First-principles data

When Pb_Ga in LiGaI4 (#82) (site fraction 1/5) is calculated with PBEsol, the net spin magnetisation per cell is 1 μB and the largest atomic spin magnetic moment is 0.134 μB.